crystal & space group & system & method & work function [eV] \\
\hline
Ti5Ni3 & P4/mmm & (110) surface, 4.2 Å film & GGA-PBEsol & 4.0 \\